Computed values

When ordered Mg$_{0.5}$Cd$_{0.5}$Se (space group P$\bar{4}$m2) is calculated with r²SCAN, the V/N is 28 Å³/atom.

When Ir$_4$Co (space group R$\bar{3}$m) is calculated with HSE06, the V/N is 14 Å³/atom.